Computed values

## AuInNI [C2]
DFT-HSE06 results
calculated band gap: 0.87 eV